Simulation summary

Formula	Symmetry	Case	Functional	Remark	Result
w-aluminum nitride	-	V_{N}–O_{N} center, most stable geometry for each charge state	HSE06	its two charges lie on unlike sites or axes; it may have changed its form; not checked against measurements	defect level E(0/-1) − Ev, (001) biaxial strain of +2% 4.835 eV
α-aluminum oxide	R-3c, No. 167	F_{O}–C_{Al} center, most stable geometry for each charge state	HSE06	the supercell may bias an open shell's anisotropy; a charge isn't stable at this strain; not checked against measurements	defect level E(+1/0) − Ev, (001) biaxial strain of +2% 4.400 eV
wurtzite gallium nitride	-	point defect F_{i}, most stable geometry for each charge state	HSE06	it may have changed its form; not checked against measurements	defect level E(+1/-1) − Ev, (001) biaxial strain of +2% 0.572 eV
4H-silicon carbide	P6_3mc, No. 186	point defect Be_{C}, most stable geometry for each charge state	HSE06	the same atoms are lower as another defect; it may have changed its form; not checked against measurements	defect level E(-1/-2) − Ev, (001) biaxial strain of +2% 2.180 eV
β-silicon nitride	-	Si_{N}–O_{N} center, most stable geometry for each charge state	HSE06	the supercell may bias an open shell's anisotropy; a charge isn't stable at this strain; not checked against measurements	defect level E(-1/-2) − Ev, (001) biaxial strain of +2% 3.848 eV
α-quartz silica	-	F_{O}–F_{O} center, most stable geometry for each charge state	HSE06	the pair may not be bound; its two charges lie on unlike sites or axes; it may have changed its form; not checked against measurements	defect level E(0/-2) − Ev, (001) biaxial strain of +2% 7.241 eV
HfO2	Pca21	N on O's site next to a vacancy of O, in its lowest form at each charge	HSE06	the supercell may bias an open shell's anisotropy; a charge isn't stable at this strain; not checked against measurements	defect level E(+1/0) − Ev, (001) biaxial strain of +2% 4.057 eV
monoclinic HZO	Pc, No. 7	C_{O}–Al_{Hf} center, ordered alloy, lowest-energy configuration for each charge state	HSE06	the pair may not be bound; the supercell may bias an open shell's anisotropy; its two charges lie on unlike sites or axes; a charge isn't stable at this strain; not checked against measurements	defect level E(0/-3) − Ev, (001) biaxial strain of +2% 3.534 eV
InGaZnO4	P2/m	interstitial H next to interstitial O, with its cations ordered, in its lowest form at each charge	HSE06	the pair may not be bound; the supercell may bias an open shell's anisotropy; it may have changed its form; not checked against measurements	defect level E(+2/+1) − Ev, (001) biaxial strain of +2% 0.246 eV
β-gallium(III) oxide	-	point defect Zn_{Ga}, most stable geometry for each charge state	HSE06	the supercell may bias an open shell's anisotropy; its two charges lie on unlike sites or axes; a charge isn't stable at this strain; not checked against measurements	defect level E(0/-1) − Ev, (001) biaxial strain of +2% 0.835 eV
HfSiO4	I41/amd	Si on Hf's site, in its lowest form at each charge	HSE06	the supercell may bias an open shell's anisotropy; it may have changed its form; not checked against measurements	defect level E(-1/-2) − Ev, (001) biaxial strain of +2% 5.211 eV